First-principles data

Formula	Case	Method	Remark	Result
cyclo[C(C(CH₃)₂)CHCHC(CH₃)(O)CHCH](ads) on Ru(101̄1)	-	rev-vdW-DF2	-	net Bader charge on the adsorbate -0.97 e; work function change on adsorption (one adsorbate per 1.59 nm²) -0.87 eV; highest harmonic wavenumber of the adsorbate 3086 cm-1
SiH₃ on Cl-precovered Mo(110) (5.3 Cl/nm²)	1.12 nm² surface supercell	rev-vdW-DF2	the layer rearranges into a higher form than its reference, and a lower one may exist	net Bader charge on the adsorbate -0.55 e; work function change on adsorption 0.00 eV; highest harmonic wavenumber of the adsorbate 2156 cm-1